Simulation summary

crystal & case & method & remark & nearest Si neighbor distance of the Ni solute [Å] & nearest Mo neighbor distance of the Ni solute [Å] & Bader charge of the Ni solute [e] & atomic volume of the Ni solute (Voronoi) [Å^3] \\
\hline
Ni at the coincidence interface of Mo(110) with β-Si3N4(0001) & most stable site, one solute atom per 1.05 nm², matched at 15:2 surface cells, rotated by 19.5°, Si3N4 strained by 3.6% and 1.5% & r²SCAN & an idealized interface, with no sites tried inside the Si3N4 & 2.27 & 2.50 & -0.68 & 14.8 \\